DFT results

| crystal | space group | case | functional | remark | result |
|---|---|---|---|---|---|
| rhombohedral Ba$_{2}$ScBiO$_{6}$ | R-3, #148 | nitrogen at the oxygen position, sublattice concentration 1/18 | WC | - | total spin magnetic moment of the cell 1 μ_B; largest local magnetic moment (spin contribution) 0.800 μ_B |
| rhombohedral SrBi$_{2}$ZrO$_{6}$ | R3, #146 | germanium at the bismuth position (site 2 of 2), sublattice concentration 1/8 | hybrid DFT (HSE06) | - | a 6.018 Å; lattice constant c 16.04 Å; volume change per atom 3.496 % |
| Sr$_{6}$Sb$_{3}$O$_{2}$ | - | (101)-cut slab, approximately 15 Å thick, indexed in the ordered unit cell, with N on the outermost O sites | vdW-DF2 | - | near-Fermi-level density of states (DOS, window half-width ≈ 0.2 eV) 0.762 states/eV per atom |
| orthorhombic Ni$_{5}$Si | Cmmm, #65 | neutral nitrogen in an interstitial position, 36 atoms per supercell | DFT-PBEsol | - | near-Fermi-level density of states (DOS, window half-width ≈ 0.4 eV) 1.066 states/eV per atom; largest local magnetic moment (spin contribution) 0.000 μ_B |
| Y4Mn3Re3Ni2Si8 | I-42m | - | DFT (r2SCAN) | - | net magnetization 0.5 Bohr magnetons per atom |
| tetragonal RuIn$_{2}$ | P4/mmm, #123 | - | AM05 | - | near-Fermi-level density of states (DOS, window half-width ≈ 0.4 eV) 0.480 states/eV per atom |
| trigonal HfMo$_{2}$O$_{8}$ (hafnium molybdate) | P-3m1, #164 | isolated sheet, 2-layer stack | MS0 | - | m$_{e}$* 0.68 m₀ |
| cubic Cu$_{3}$NiTe$_{4}$ | P-43m, #215 | antimony at the tellurium position, sublattice concentration 1/16 | AM05 | doubtful: it includes the strain energy of another functional's geometry | substitution energy 0.5 eV |
| SrLaCoH6 | F-43m | - | DFT (LDA) | - | net magnetization 0.0 Bohr magnetons per atom |
| TaVMo6 | P4/mmm | Nb substituting for Ta, 1 in 4 | MACE-MPA-0 (machine-learned potential) | - | substitution energy 0.1 eV |
| MnCl4 | P2/c | - | mBEEF | - | largest local magnetic moment (spin contribution) 2.907 μ_B |
| monoclinic Nb$_{2}$NiPt | C2/m, #12 | - | SG4 | - | near-Fermi-level density of states (DOS, window half-width ≈ 0.4 eV) 0.938 states/eV per atom |